Formula	Case	Method	Remark	log10 of the bimolecular rate constant in cm³/(molecule·s) at 100 °C (high-pressure limit)	log10 of the bimolecular rate constant in cm³/(molecule·s) at 200 °C (high-pressure limit)	log10 of the bimolecular rate constant in cm³/(molecule·s) at 300 °C (high-pressure limit)	log10 of the bimolecular rate constant in cm³/(molecule·s) at 400 °C (high-pressure limit)
the gas-phase abstraction SiH(CH3)3 + CH3 → Si(CH3)3 + CH4	-	transition-state theory with Eckart tunneling on ωB97M-V//ωB97X-D3(BJ)	-	-17.6	-16.6	-15.9	-15.3
gas-phase ligand exchange PtH(CH3)2Cp + BH3 → PtH2(CH3)Cp + BH2CH3	-	transition-state theory with Eckart tunneling on PBE0-D3(BJ)//ωB97X-D3(BJ)	not checked against measurements; a lower saddle may exist	-21.5	-19.8	-18.7	-17.9
the gas-phase protolysis TaF4I + HI → TaF3I2 + HF	-	transition-state theory with Eckart tunneling on r2SCAN-D4//ωB97X-D3(BJ)	the same calculation in ωB97M-V missed its lab check on rates	-17.8	-16.9	-16.3	-15.8
homogeneous gas-phase protolytic reaction between AlH(CH$_3$)$_2$ and PH$_3$ producing AlH(CH$_3$)(PH$_2$) and CH$_4$	-	transition-state theory with Eckart tunneling on ωB97M-V//ωB97X-D3(BJ)	this method missed its lab check on rates	-26.7	-23.9	-22.0	-20.7
gas-phase ligand metathesis Ti(N(CH$_3$)$_2$)4 + SiH$_2$I$_2$ ⟶ Ti(N(CH$_3$)$_2$)3I + SiH$_2$IN(CH$_3$)$_2$	-	transition-state theory with Eckart tunneling on ωB97M-V//ωB97X-D3(BJ)	not checked against measurements; part of the path wasn't followed, so the barrier may be higher; overstated, as the saddle lies below the reactants	-16.8	-16.9	-16.9	-16.9
the gas-phase protolysis Ti(NH2)2I2 + NH3 → Ti(NH2)3I + HI	-	transition-state theory with Eckart tunneling on PW6B95-D3(BJ)//ωB97X-D3(BJ)	the same calculation in ωB97M-V missed its lab check on rates	-21.6	-19.9	-18.7	-17.9
homogeneous gas-phase protolytic reaction between Sn(CH$_3$)$_3$I and HI producing Sn(CH$_3$)$_2$I$_2$ and CH$_4$	-	transition-state theory with Eckart tunneling on PBE0-D3(BJ)//ωB97X-D3(BJ)	the same calculation in ωB97M-V missed its lab check on rates	-22.9	-21.0	-19.7	-18.8
homogeneous gas-phase protolytic reaction between GeH$_3$I and HI producing GeH$_2$I$_2$ and H$_2$	-	transition-state theory with Eckart tunneling on CCSD(T)//ωB97X-D3(BJ)	the same calculation in ωB97M-V missed its lab check on rates; its basis overbinds saddles with such heavy atoms, so the barrier is probably too low	-35.1	-30.3	-27.2	-25.0
gas-phase protolysis WH2Cp2 + CH3CH2OH → WH(CH3CH2O)Cp2 + H2	-	transition-state theory with Eckart tunneling on PBE0-D3(BJ)//ωB97X-D3(BJ)	the same calculation in ωB97M-V missed its lab check on rates	-45.0	-38.7	-34.5	-31.5
gas-phase H$_2$S activation by RhH(CO)$_3$ through oxidative addition to yield RhH$_2$(SH)(CO)$_3$	-	transition-state theory with Eckart tunneling on CCSD(T)//ωB97X-D3(BJ)	the same calculation in ωB97M-V missed its lab check on rates; may be far slower at low pressure; its basis overbinds saddles with such heavy atoms, so the barrier is probably too low	-17.9	-17.0	-16.3	-15.8
bimolecular gas-phase exchange TaH(CH$_3$)$_2$Cl$_2$ + AlH$_3$ → TaH$_2$(CH$_3$)Cl$_2$ + AlH$_2$(CH$_3$)	-	transition-state theory with Eckart tunneling on r2SCAN-D4//ωB97X-D3(BJ)	not checked against measurements; overstated, as the saddle lies below the reactants	-9.6	-10.2	-10.8	-11.2
the gas-phase protolysis TaH3Cp2 + HCl → TaH3CpCl + CpH	-	transition-state theory with Eckart tunneling on r2SCAN-D4//ωB97X-D3(BJ)	the same calculation in ωB97M-V missed its lab check on rates	-34.2	-29.7	-26.7	-24.6
homogeneous gas-phase protolytic reaction between Nb(CH$_3$)$_3$Cl$_2$ and HCOOH producing Nb(HCOO)(CH$_3$)$_2$Cl$_2$ and CH$_4$	-	transition-state theory with Eckart tunneling on PBE0-D3(BJ)//ωB97X-D3(BJ)	the same calculation in ωB97M-V missed its lab check on rates	-17.6	-17.2	-16.8	-16.5
the gas-phase insertion SiCl(CH3)3 + SiF2 → CH3SiCl(CH3)SiF2CH3	-	transition-state theory with Eckart tunneling on PW6B95-D3(BJ)//ωB97X-D3(BJ)	the same calculation in ωB97M-V missed its lab check on rates; may be far slower at low pressure	-34.2	-30.1	-27.4	-25.5
gas-phase reaction between VOCl$_3$ and CH$_3$ yielding VOCl$_2$ and CH$_3$Cl by abstraction	-	transition-state theory with Eckart tunneling on CCSD(T)//ωB97X-D3(BJ)	not checked against measurements; its basis overbinds saddles with such heavy atoms, so the barrier is probably too low	-15.6	-14.8	-14.3	-14.0
gas-phase reaction Ru(C2H5)Cp(CO)2 + Si(OH)(OSiH3)3 → Ru(C2H5)(OH)(CO)2 + Si(OSiH3)3(cyclo[CHCHCHCHCH])	second reactant: a molecular model of a lone silanol; surface modeled: silica	transition-state theory with Eckart tunneling on r2SCAN-D4//ωB97X-D3(BJ)	not checked against measurements; another of the model's groups binds in the highest saddle, which may lie too low	-44.5	-37.4	-33.9	-31.5